Simulation summary

According to ωB97X-D3(BJ), the reaction Ti(CH₃)Cl₃(g) + Si₂H₆(g) → Ti(SiH₃)(CH₃)Cl₂(g) + SiH₃Cl(g) has a new Ti–Si bond length in the first product of 2.53 Å, a Ti-Si Mayer BO (bond formed, product 1) of 0.95, a Hirshfeld charge q(Ti) in the first product of 0.40 e, a new Si–Cl bond length in the second product of 2.05 Å, a Si-Cl Mayer BO (bond formed, product 2) of 1.13 and a Hirshfeld charge at the Si center of the second product of 0.34 e.